Simulation summary

formula, symmetry, theory, remark, highest phonon wavenumber at q = 0 (without LO–TO splitting) [cm⁻¹]
Sn3S2Se4, Cm, MACE-MPA-0+D3(BJ) (machine-learned potential), without LO-TO splitting, 290
Li2Ag5, C2/m, PET-OMAD-S (machine-learned potential), without LO-TO splitting, 364
Ta2NbSi6, C222, PET-MAD-S 1.6 (machine-learned potential), without LO-TO splitting, 391
SnSi₂CGe₂, No. 44, PET-MAD-S 1.6 (machine-learned potential), without LO-TO splitting, 574
Al₄BSb₅, No. 44, PET-MAD-S 1.6+D3(BJ) (machine-learned potential), without LO-TO splitting, 508
Cr₂CO, No. 187, PET-MAD-S 1.6 (machine-learned potential), without LO-TO splitting, 617
NiIrSi₂, No. 31, DFT-PBE, without LO-TO splitting, 461
SnNiAg₂, No. 129, SevenNet-0 (machine-learned potential), doubtful: it relaxed to a cell whose proportions differ from the given one's by over 8%; without LO-TO splitting, 185
AlGa₃InP₅, No. 160, DFT-PBEsol, without LO-TO splitting, 444
MoW₂TaN₄, No. 156, PET-MAD-S 1.6 (machine-learned potential), without LO-TO splitting, 563
In₄Au, No. 12, PET-OMat-S (machine-learned potential), without LO-TO splitting, 130
Al₅PAs₃Sb, No. 160, DFT (LDA), without LO-TO splitting, 432
W₆Ti, No. 12, SevenNet-l3i5 (machine-learned potential), without LO-TO splitting, 220
MoGeSi, No. 107, PET-OMAD-S (machine-learned potential), without LO-TO splitting, 346
Ti₇C₂N₅, No. 12, PET-OMat-S (machine-learned potential), without LO-TO splitting, 651
NbMnO₄, No. 119, PET-OMat-S (machine-learned potential), doubtful: it relaxed to a cell whose proportions differ from the given one's by over 8%; without LO-TO splitting, 587
Ti₂ZrHfN₄, No. 166, PET-MAD-S 1.6 (machine-learned potential), without LO-TO splitting, 555
GeCu2O4, I-42m, DFT-PBE, without LO-TO splitting, 640
Mo₃Ta₂, No. 69, EAM (force field), without LO-TO splitting, 265
Ni₂GeSi, No. 31, SevenNet-0 (machine-learned potential), without LO-TO splitting, 340
Cd₂BeMg₂Te₅, No. 160, PET-OMat-S (machine-learned potential), without LO-TO splitting, 450
MgZnSe2, P3m1, PET-OMAD-S (machine-learned potential), without LO-TO splitting, 288
AlIn₂Cu₃O₆, No. 12, SevenNet-0 (machine-learned potential), without LO-TO splitting, 687
HgCd₂Cl₆, No. 12, PBE+D3(BJ), without LO-TO splitting, 222
AlGa₄As₅, No. 8, MACE-MPA-0 (machine-learned potential), without LO-TO splitting, 332
CoPd2Ni, Pmm2, MACE-MPA-0 (machine-learned potential), without LO-TO splitting, 222
Fe2PtNi, Pmmm, PET-OMat-S (machine-learned potential), without LO-TO splitting, 242
AlIn₂Sc₂N₅, No. 44, DFT-PBE, without LO-TO splitting, 635
W2GeSi3, Amm2, DFT-PBE, without LO-TO splitting, 408
Sn3S4Se2, Cm, PET-OMat-S+D3(BJ) (machine-learned potential), without LO-TO splitting, 317
HfZr5N6, C2/m, PET-OMAD-S (machine-learned potential), without LO-TO splitting, 538
Nb₅CN₄, No. 87, DFT-PBE, without LO-TO splitting, 651